crystal  symmetry  theory  near-Fermi-level density of states (DOS, window half-width ≈ 0.4 eV) [states/eV per atom]
In2Ir2O7  Fd-3m  AM05  0.626